Calculated properties

Calculations on orthorhombic WMo2ReS8 [Pmm2, #25] with r²SCAN+D3(BJ) yield a density of states within about 0.4 eV of the Fermi level of 0.227 states/eV per atom.